harmonic transition-state theory on RPBE//rev-vdW-DF2 gives the reaction Al(iPr-amd)(CH3)* → Al(iPr-amd)* + CH3* on Al/Co-terminated CoAl(110) (iPr-amd: N,N'-diisopropylacetamidinate) (remark: no saddle, as the path falls straight to the products) a log10 of the forward rate constant in s⁻¹ at 200 °C of 13.0, a log10 of the forward rate constant in s⁻¹ at 300 °C of 13.1, a log10 of the forward rate constant in s⁻¹ at 400 °C of 13.1 and a log10 of the reverse rate constant in s⁻¹ at 300 °C, per site at unit coverages of 5.6.

harmonic transition-state theory on optB88-vdW//rev-vdW-DF2 gives the reaction H2* → 2 H* on Mo(110) precovered with 2.9 (CH3)3CN per nm² (1.75 nm² cell) (remark: the same calculation in rev-vdW-DF2 missed its lab check on clean surfaces' barriers; an adsorbed state may be short-lived; it may split as it lands) a log10 of the forward rate constant in s⁻¹ at 200 °C of 12.7, a log10 of the forward rate constant in s⁻¹ at 300 °C of 12.8 and a log10 of the forward rate constant in s⁻¹ at 400 °C of 12.8.

harmonic transition-state theory on RPBE//rev-vdW-DF2 predicts that the step in which adsorbed CH3C(O)O and adsorbed O react to give adsorbed CH2C(O)O and adsorbed OH on Ru(10-15) (remark: the barrier may be too low, as DFT didn't follow the whole path) has a common logarithm of the rate constant of the forward reaction in s⁻¹ per site, at 200 °C and unit coverages of -11.0, a common logarithm of the rate constant of the forward reaction in s⁻¹ per site, at 300 °C and unit coverages of -7.0, a common logarithm of the rate constant of the forward reaction in s⁻¹ per site, at 400 °C and unit coverages of -4.3 and a log10 of the reverse rate constant in s⁻¹ at 300 °C, per site at unit coverages of 2.2.

harmonic transition-state theory on optB88-vdW//rev-vdW-DF2 gives the reaction Al(C2H5)(Cp)* → Al(Cp)* + C2H5* on Al/Ni-terminated NiAl(110) (remark: the same calculation in rev-vdW-DF2 missed its lab check on barriers) a log10 of the forward rate constant in s⁻¹ at 200 °C of 8.1, a log10 of the forward rate constant in s⁻¹ at 300 °C of 8.7, a log10 of the forward rate constant in s⁻¹ at 400 °C of 9.2 and a log10 of the reverse rate constant in s⁻¹ at 300 °C, per site at unit coverages of 8.9.

harmonic transition-state theory on rev-vdW-DF2 predicts that the elementary step CH2C(C)CH2* → CH2CC* + CH2* on the Mo/N termination of β-Mo2N(001) (remark: this method missed its lab check on barriers; the program warned about an electronic state) has a log10 of the forward rate constant in s⁻¹ at 200 °C of -2.7, a log10 of the forward rate constant in s⁻¹ at 300 °C of 0.2, a log10 of the forward rate constant in s⁻¹ at 400 °C of 2.2 and a log10 of the reverse rate constant in s⁻¹ at 300 °C, per site at unit coverages of 1.2.

harmonic transition-state theory on RPBE//rev-vdW-DF2 predicts that the dissociation of adsorbed SiH2CH3 into adsorbed CH3 and SiH2 on the Si-terminated CoSi2(111) surface has a log10 of the forward rate constant in s⁻¹ at 200 °C of 3.8, a log10 of the forward rate constant in s⁻¹ at 300 °C of 5.2, a log10 of the forward rate constant in s⁻¹ at 400 °C of 6.2 and a log10 of the reverse rate constant in s⁻¹ at 300 °C, per site at unit coverages of 5.8.

harmonic transition-state theory on RPBE//rev-vdW-DF2 predicts that the reaction CCHCHCHCHC* → 2 CHCHC* on Ir(111) has a log10 of the forward rate constant in s⁻¹ at 200 °C of -3.2, a log10 of the forward rate constant in s⁻¹ at 300 °C of -0.2, a log10 of the forward rate constant in s⁻¹ at 400 °C of 1.9 and a log10 of the reverse rate constant in s⁻¹ at 300 °C, per site at unit coverages of 3.4.

harmonic transition-state theory on rev-vdW-DF2 gives the reaction W(N(CH3)2)2* → W(CH3NCH2)(N(CH3)2)* + H* on Si-terminated tetragonal WSi2(112) (remark: this method missed its lab check on barriers) a log10 of the forward rate constant in s⁻¹ at 200 °C of 5.9, a log10 of the forward rate constant in s⁻¹ at 300 °C of 7.3, a log10 of the forward rate constant in s⁻¹ at 400 °C of 8.2 and a log10 of the reverse rate constant in s⁻¹ at 300 °C, per site at unit coverages of 3.3.